Compound & Case & Functional & Remark & Result \\
\hline
monoclinic-phase HfO2(-111) with no adsorbates & reaction SiCl3* → SiCl2* + Cl* (further dissociation; following Si2Cl6 → SiCl3* + SiCl3*; the grafted Si is bonded to one O of the surface; SiCl3 = trichlorosilyl), 1.31 nm² cell & r²SCAN+rVV10 & not checked against measurements & reaction energy -0.06 eV; reaction energy (to the product, at the best site found) -0.34 eV \\
O vacancy in the vicinity of the a-Al2O3/a-HfO2 interface & 3.0 Å into the amorphous Al2O3 from interface 1, at a site bonded to 3 Al & r2SCAN meta-GGA & one site in one model; a metastable level in HSE06; the glass itself may hold the carrier; not converged with the cell's size; a lower structure may be missing; the same calculation in HSE06 missed its lab check & transition level above valence band of amorphous HfO2 (+2/+1) 3.83 eV \\